Simulation summary

formula  symmetry  system  expt.  theory  remark  result
C54 TiSi2  Fddd  (001) surface, 6.4 Å film  TiSi2 (Fddd): work function = 3.95 eV  GGA-PBEsol  -  workfunction 3.8 eV
TiSi  Cmmm  (010) surface, 4.1 Å film  -  revPBE  -  workfunction 3.2 eV
(110)-oriented Mo2WTa surface  #225  film thickness 6.7 Å  -  PET-OMat-S (machine-learned potential)  -  surface energy γ 2.9 J m⁻²
ZnMgO2  #160  point defect Ag_{Zn} (site 2 of 2), on 1 of 8 sublattice sites  -  DFT-LDA  doubtful: the moment doesn't fit the electron count, so bands are partly filled on this k-mesh  net spin magnetic moment per cell 0.728 Bohr magnetons; largest atomic spin magnetic moment 0.231 Bohr magnetons
Al2NP  R3m  (11-20) surface, 8.7 Å film  -  GGA-PBE  -  theoretical smallest direct gap 0.962 eV
(010)-oriented MoHfAs4 surface  #8  film thickness 8.4 Å  -  PET-OMAD-S (machine-learned potential)  -  surface energy γ 1.6 J m⁻²
LiHS  #40  point defect Zn_{Li}, on 1 of 16 sublattice sites  -  PET-OMat-S (machine-learned potential)  -  substitution energy E_sub 1.7 eV
(010)-oriented ZnHg2Te3 surface  #44  film thickness 6.9 Å  -  HSEsol  -  electron affinity χ 4.0 eV